DFT results

According to r2SCAN0, 2H delafossite CuAlO$_2$ has a formation energy of -2.38 eV per atom.

At the r2SCAN meta-GGA level, a (103) slab of tetragonal ordered CaHg$_{0.5}$Zn$_{0.5}$S$_2$ in I-4, tetragonal (remark: may be polar) shows a surface energy of 0.74 J/m².

According to r2SCAN+rVV10, the (010) surface of SrMo2O4(AsO4)2 in P21/c has an ionization energy of 8.01 eV.

According to r2SCAN+rVV10, tetragonal Cu2 Se2 Tl1 in I4/mmm, tetragonal has a bulk modulus of 47 GPa.

At the r2SCAN meta-GGA level, orthorhombic Cu1 Ir2 Si3 Sr2 in Amm2, orthorhombic shows a density of 7.77 g/cm³, an energy above competing phases of 33 meV/atom, a cohesive energy of 5.18 eV/atom and a states at Fermi level of 0.42 per eV per atom.

At the r2SCAN+U level, Ca2FeAlPO3 in P4/nmm (remark: without LO-TO splitting) shows a highest zone-center phonon of 762 cm⁻¹.

At the r2SCAN+rVV10 level, a (40-1) slab of monoclinic Sn1 Te4 Y2 in C2/m, monoclinic shows a surface energy of 0.36 J/m².

According to r2SCAN+rVV10, a (001) slab of monoclinic Hf2 Te1 in C2/m, monoclinic has a surface energy of 0.85 J/m².